Simulation summary

DFT-LDA predicts that Sb2Se2Te (space group R3m, No. 160) has a theoretical widest gap in the density of states around E_F of 0.442 eV and a theoretical highest occupied to lowest unoccupied eigenvalue gap of 0.442 eV. r2SCAN meta-GGA predicts that a titanium-on-europium substitution in europium(III) fluoride (space group Pnma, No. 62) (doped with 25% titanium) (remark: doubtful: the cell isn't fully relaxed) has a total spin moment per cell of 19 Bohr magnetons and a largest local magnetic moment (spin contribution) of 6.308 Bohr magnetons. DFT (PBEsol) predicts that neutral antisite titanium on the zirconium sublattice in ZrTiNb2N4 (space group P3m1, No. 156) (32-atom cell, μ_i = μ_i(pure element)) has a formation energy of -0.02 eV. DFT (PBEsol) gives a neutral vacant arsenic site (next to 1 As, 2 Co and 1 Fe) in FeCoAs4 (space group P2/m, No. 10) (periodic cell with 24 atoms) an avg. 1NN radial relaxation around the defect (+ outward, − inward) of 0.141 Å and a maximum host-atom displacement of 0.325 Å. HSE06 hybrid DFT gives KNi2TeSe (space group Cmcm) an average DOS within approximately ±0.4 eV of the Fermi level of 0.332 states/eV per atom. DFT (PBEsol) gives Cu2BiO3 (space group P21/c) a heat of formation of -0.77 eV/atom. HISS predicts that the TiCoP (001) surface (space group Pnma, No. 62) (13.5 Å thick film) has an average DOS within approximately ±0.2 eV of the Fermi level of 0.166 states/eV per atom. HSE06 hybrid DFT gives Ge2Si (space group P31m, No. 157) a theoretical widest gap in the density of states around E_F of 0.951 eV and a theoretical highest occupied to lowest unoccupied eigenvalue gap of 0.951 eV. HSE06 hybrid DFT predicts that an antimony-on-tin substitution in Nb5Sn (space group C2/m, No. 12) (1 out of 4) has a substitutional energy of -0.36 eV. HSE06 hybrid DFT predicts that Mg2Zr4In9Pb (space group Cm, No. 8) (small pair separation) has an average DOS within approximately ±0.4 eV of the Fermi level of 0.404 states/eV per atom. r²SCAN+rVV10 gives Zr4Ni4LiAg (space group P4/m, No. 83) (remark: doubtful: it includes the strain energy of another functional's geometry) a heat of formation of -0.31 eV/atom. DFT-LDA gives a nanosheet of HfSSe (space group C2/m, No. 12) (2L) a harmonic mean of the directional hole effective masses of 0.187 m_e.